formula  system  functional  remark  result
MoOBr4* dissociation to MoOBr3* and Br* on the Mo/N termination of β-Mo2N(001)  -  harmonic transition-state theory on r²SCAN+rVV10//rev-vdW-DF2  the same calculation in rev-vdW-DF2 missed its lab check on barriers  log10(k1/s⁻¹), forward step, T = 200 °C 12.4; log10(k1/s⁻¹), forward step, T = 300 °C 12.5; log10(k1/s⁻¹), forward step, T = 400 °C 12.5; common logarithm of the rate constant of the back reaction in s⁻¹ per site, at 300 °C and unit coverages 1.5; base-10 logarithm of the reactive sticking coefficient at 300 °C 0.0
reaction Ti(N(CH3)2)2Cl* → Ti(N(CH3)2)2* + Cl* on Al-terminated Al3Ti(110)  -  harmonic transition-state theory on optB88-vdW//rev-vdW-DF2  the same calculation in rev-vdW-DF2 missed its lab check on barriers  log10(k1/s⁻¹), forward step, T = 200 °C 8.0; log10(k1/s⁻¹), forward step, T = 300 °C 8.8; log10(k1/s⁻¹), forward step, T = 400 °C 9.5; common logarithm of the rate constant of the back reaction in s⁻¹ per site, at 300 °C and unit coverages 11.8
the reaction HF* → F* + H* on Mo(110) precovered with 7.1 F per nm²  1.12 nm² cell  harmonic transition-state theory on rev-vdW-DF2  this method missed its lab check on clean surfaces' barriers; the layer rearranges into a higher form than its reference, and a lower one may exist; an adsorbed state may be short-lived  log10(k1/s⁻¹), forward step, T = 200 °C 9.2; log10(k1/s⁻¹), forward step, T = 300 °C 9.9; log10(k1/s⁻¹), forward step, T = 400 °C 10.4
Si(CH3)(CHCH2)* → SiCH3* + CH2CH* on Cu(111)  -  harmonic transition-state theory on RPBE//rev-vdW-DF2  the saddle has no imaginary mode on a rigid slab  log10(k1/s⁻¹), forward step, T = 200 °C 5.5; log10(k1/s⁻¹), forward step, T = 300 °C 6.7; log10(k1/s⁻¹), forward step, T = 400 °C 7.6; common logarithm of the rate constant of the back reaction in s⁻¹ per site, at 300 °C and unit coverages 11.8
the reaction CH3NH* → CH3* + NH* on Ru(10-15)  -  harmonic transition-state theory on RPBE//rev-vdW-DF2  -  log10(k1/s⁻¹), forward step, T = 200 °C -3.0; log10(k1/s⁻¹), forward step, T = 300 °C -0.1; log10(k1/s⁻¹), forward step, T = 400 °C 1.9; common logarithm of the rate constant of the back reaction in s⁻¹ per site, at 300 °C and unit coverages -3.8
elementary step *CH2OH → *CHOH + *H on the Ni/Si-terminated (010) facet of NiSi in the cell setting with b < a < c  -  harmonic transition-state theory on RPBE//rev-vdW-DF2  -  log10(k1/s⁻¹), forward step, T = 200 °C 2.7; log10(k1/s⁻¹), forward step, T = 300 °C 4.7; log10(k1/s⁻¹), forward step, T = 400 °C 6.0; common logarithm of the rate constant of the back reaction in s⁻¹ per site, at 300 °C and unit coverages 6.1
dissociation of adsorbed PO into adsorbed O and P on Si-terminated Mo3Si(110)  -  harmonic transition-state theory on r²SCAN+rVV10//rev-vdW-DF2  the same calculation in rev-vdW-DF2 missed its lab check on barriers; the saddle has no imaginary mode on a rigid slab  log10(k1/s⁻¹), forward step, T = 200 °C 11.2; log10(k1/s⁻¹), forward step, T = 300 °C 11.5; log10(k1/s⁻¹), forward step, T = 400 °C 11.7; common logarithm of the rate constant of the back reaction in s⁻¹ per site, at 300 °C and unit coverages 3.9
CH3CH2CHC* → CH3CHCHC* + H* on the Al-terminated θ-CuAl2(001) surface  -  harmonic transition-state theory on r²SCAN+rVV10//rev-vdW-DF2  the same calculation in rev-vdW-DF2 missed its lab check on barriers  log10(k1/s⁻¹), forward step, T = 200 °C 2.8; log10(k1/s⁻¹), forward step, T = 300 °C 4.5; log10(k1/s⁻¹), forward step, T = 400 °C 5.8; common logarithm of the rate constant of the back reaction in s⁻¹ per site, at 300 °C and unit coverages 6.8
Br loss from MoBr2* to give MoBr* and Br* on the Si-terminated (112) facet of tetragonal-phase MoSi2 already carrying 12.1 O adatoms per nm²  A = 1.24 nm²  harmonic transition-state theory on optB88-vdW//rev-vdW-DF2  the same calculation in rev-vdW-DF2 missed its lab check on clean surfaces' barriers; the surface itself rearranges; a bond is so stretched that an adsorbate may be little more than its pieces; the layer has a lower arrangement that the search missed; the saddle has no imaginary mode on a rigid slab; may include a further rebuilding of the surface  log10(k1/s⁻¹), forward step, T = 200 °C 4.0; log10(k1/s⁻¹), forward step, T = 300 °C 5.5; log10(k1/s⁻¹), forward step, T = 400 °C 6.5
CH3N(C)CH* → CH3NC* + CH* on Co(0001)  -  harmonic transition-state theory on optB88-vdW//rev-vdW-DF2  the same calculation in rev-vdW-DF2 missed its lab check on barriers  log10(k1/s⁻¹), forward step, T = 200 °C 9.3; log10(k1/s⁻¹), forward step, T = 300 °C 10.0; log10(k1/s⁻¹), forward step, T = 400 °C 10.5; common logarithm of the rate constant of the back reaction in s⁻¹ per site, at 300 °C and unit coverages 2.2
the reaction CH3CH(CH3)OH* → CH3C(CH3)OH* + H* on Rh(111)  -  harmonic transition-state theory on r²SCAN+rVV10//rev-vdW-DF2  the same calculation in rev-vdW-DF2 missed its lab check on barriers; the slab's lower magnetic state isn't used  log10(k1/s⁻¹), forward step, T = 200 °C 5.9; log10(k1/s⁻¹), forward step, T = 300 °C 7.1; log10(k1/s⁻¹), forward step, T = 400 °C 8.0; common logarithm of the rate constant of the back reaction in s⁻¹ per site, at 300 °C and unit coverages 4.8; base-10 logarithm of the reactive sticking coefficient at 300 °C -0.8
CH3C(O)CHCHCHCH* → CH3C(O)CHCCHCH* + H* on Ir(111)  -  harmonic transition-state theory on RPBE//rev-vdW-DF2  -  log10(k1/s⁻¹), forward step, T = 200 °C 9.3; log10(k1/s⁻¹), forward step, T = 300 °C 10.1; log10(k1/s⁻¹), forward step, T = 400 °C 10.6; common logarithm of the rate constant of the back reaction in s⁻¹ per site, at 300 °C and unit coverages 6.3
the reaction NH3* + Br* → NH2* + HBr* on Si-terminated TiSi(210) (axes b < c < a)  -  harmonic transition-state theory on RPBE//rev-vdW-DF2  -  lg(kf/s⁻¹) at 200 °C, site-normalised, unit coverages -6.7; lg(kf/s⁻¹) at 300 °C, site-normalised, unit coverages -3.5; lg(kf/s⁻¹) at 400 °C, site-normalised, unit coverages -1.3; common logarithm of the rate constant of the back reaction in s⁻¹ per site, at 300 °C and unit coverages 9.9
surface reaction CHCHCHCHCHCH* → CHCHCHCHCHC* + H* on the Al-terminated γ-TiAl(110) surface  -  harmonic transition-state theory on optB88-vdW//rev-vdW-DF2  the same calculation in rev-vdW-DF2 missed its lab check on barriers  log10(k1/s⁻¹), forward step, T = 200 °C 8.2; log10(k1/s⁻¹), forward step, T = 300 °C 9.1; log10(k1/s⁻¹), forward step, T = 400 °C 9.7; common logarithm of the rate constant of the back reaction in s⁻¹ per site, at 300 °C and unit coverages 2.9
elementary step CCHCHCHCCC* → CCHCHCHC* + C2* on NiAl(110) with mixed Al/Ni termination  -  harmonic transition-state theory on RPBE//rev-vdW-DF2  -  log10(k1/s⁻¹), forward step, T = 200 °C 1.4; log10(k1/s⁻¹), forward step, T = 300 °C 3.5; log10(k1/s⁻¹), forward step, T = 400 °C 4.9; common logarithm of the rate constant of the back reaction in s⁻¹ per site, at 300 °C and unit coverages 2.4
reaction Ta((CH3)3CN)(N(CH3)2)3* → Ta((CH3)3CN)(CH3NCH2)(N(CH3)2)2* + H* on Al-terminated Al3Ta(110) precovered with 15.1 H per nm²  A = 1.86 nm²  harmonic transition-state theory on RPBE//rev-vdW-DF2  may be too fast, as any rise to the separated fragments isn't counted; the reactant is unbound in this method, so this means little  log10(k1/s⁻¹), forward step, T = 200 °C -3.6; log10(k1/s⁻¹), forward step, T = 300 °C -0.8; log10(k1/s⁻¹), forward step, T = 400 °C 1.3
CHC* → CH* + C* on Al/Sc-terminated Al3Sc(111)  -  harmonic transition-state theory on RPBE//rev-vdW-DF2  -  log10(k1/s⁻¹), forward step, T = 200 °C 0.5; log10(k1/s⁻¹), forward step, T = 300 °C 2.8; log10(k1/s⁻¹), forward step, T = 400 °C 4.3
the reaction C2H5* + O* → C2H4* + OH* on Pt(111)  -  harmonic transition-state theory on rev-vdW-DF2  this method missed its lab check on barriers  lg(kf/s⁻¹) at 200 °C, site-normalised, unit coverages 0.7; lg(kf/s⁻¹) at 300 °C, site-normalised, unit coverages 2.7; lg(kf/s⁻¹) at 400 °C, site-normalised, unit coverages 4.1; common logarithm of the rate constant of the back reaction in s⁻¹ per site, at 300 °C and unit coverages 1.1
Al(N(CH3)2)(acac)_ads → Al(N(CH3)2)_ads + acac_ads on a RhAl(110) slab with a mixed Al/Rh surface layer  acac: acetylacetonate  harmonic transition-state theory on optB88-vdW//rev-vdW-DF2  the same calculation in rev-vdW-DF2 missed its lab check on barriers; DFT didn't follow the whole path  log10(k1/s⁻¹), forward step, T = 200 °C -1.8; log10(k1/s⁻¹), forward step, T = 300 °C 1.1; log10(k1/s⁻¹), forward step, T = 400 °C 3.1; common logarithm of the rate constant of the back reaction in s⁻¹ per site, at 300 °C and unit coverages 12.6
surface step cyclo[CH(SiCl)CHCHCHCH]* → (Cp)* + SiCl* on the Si-terminated C54-TiSi2(111) surface  -  harmonic transition-state theory on optB88-vdW//rev-vdW-DF2  the same calculation in rev-vdW-DF2 missed its lab check on barriers  log10(k1/s⁻¹), forward step, T = 200 °C 4.7; log10(k1/s⁻¹), forward step, T = 300 °C 6.1; log10(k1/s⁻¹), forward step, T = 400 °C 7.1
reaction SiH3CH3* → CH3* + SiH3* on Si-terminated IrSi(011) (axes b < a < c) precovered with 3.2 (Cp) per nm²  A = 1.57 nm²  harmonic transition-state theory on rev-vdW-DF2  this method missed its lab check on clean surfaces' barriers; only an estimate, as no saddle converged  log10(k1/s⁻¹), forward step, T = 200 °C -8.0; log10(k1/s⁻¹), forward step, T = 300 °C -4.7; log10(k1/s⁻¹), forward step, T = 400 °C -2.3; common logarithm of the rate constant of the back reaction in s⁻¹ per site, at 300 °C and unit coverages -14.2; common logarithm of the reaction probability per surface collision from the gas phase at 300 °C, layer blocking not included -17.3
Cl atom transfer from adsorbed SiCl3F to the Si-terminated CoSi2(111) surface, leaving SiCl2F*  -  harmonic transition-state theory on RPBE//rev-vdW-DF2  the reactant is unbound in this method, so this means little  log10(k1/s⁻¹), forward step, T = 200 °C -1.9; log10(k1/s⁻¹), forward step, T = 300 °C 0.6; log10(k1/s⁻¹), forward step, T = 400 °C 2.3
reaction Co(CH3CH(CH2)CH3)(tmeda)Cl* + H* → Co(tmeda)Cl* + CH3CH(CH3)CH3* on Al/Co-terminated CoAl(110)  tmeda: tetramethylethylenediamine  harmonic transition-state theory on optB88-vdW//rev-vdW-DF2  the same calculation in rev-vdW-DF2 missed its lab check on barriers; a bond is so stretched that an adsorbate may be little more than its pieces; the barrier may be far too high, as the path may not begin at the reactant's lowest pose; the path may not begin at the reactant's pose; further bonds break past the saddle  lg(kf/s⁻¹) at 200 °C, site-normalised, unit coverages 1.3; lg(kf/s⁻¹) at 300 °C, site-normalised, unit coverages 3.4; lg(kf/s⁻¹) at 400 °C, site-normalised, unit coverages 4.8
the reaction SiH3SiH2SiH2* → SiH2SiH2* + SiH3* on Ni-terminated δ-Ni2Si(100) (axes b < a < c)  -  harmonic transition-state theory on optB88-vdW//rev-vdW-DF2  the same calculation in rev-vdW-DF2 missed its lab check on barriers; an adsorbate has partly split; an earlier saddle may be higher  log10(k1/s⁻¹), forward step, T = 200 °C 10.3; log10(k1/s⁻¹), forward step, T = 300 °C 10.7; log10(k1/s⁻¹), forward step, T = 400 °C 11.0